MgSe2 (space group C2/m, monoclinic) by r²SCAN (remark: doubtful: it relaxed to a cell whose proportions differ from the given one's by over 8%) => formation energy per atom -0.88 eV/atom
As2BiCd3Sb3Sn3 (space group Cm, monoclinic) by GGA-PBEsol => formation energy per atom 0.02 eV/atom